Ti atom dissolved interstitially in amorphous Si4O5N2, for q = 0, averaged over cells with only the lowest-energy site of each counted by DFT-r2SCAN (remark: not checked against measurements; a learned potential made the glass) -> solution energy relative to bulk Ti 0.26 eV, solution energy relative to an isolated Ti atom -4.39 eV